At the r²SCAN+D4 level, a neutral Sr monovacancy (site 1 of 2) in Cu2O8Sr5 (space group I4/mmm) (45-atom supercell) shows a theoretical largest eigenvalue gap in the neighborhood of the Fermi level of 0.782 eV and a theoretical occupied-unoccupied gap of 0.000 eV.

According to rev-vdW-DF2, Sb3SeZr5 (space group P63/mcm) has a near-Fermi-level density of states (DOS, window half-width ≈ 0.4 eV) of 0.590 states/eV per atom.